Calculated properties

| Compound | Space group | Method | Remark | Energy of formation [eV per atom] |
|---|---|---|---|---|
| Pt6Ga8Ge | R-3 | hybrid DFT (HSE06) | doubtful: it includes the strain energy of another functional's geometry | -0.70 |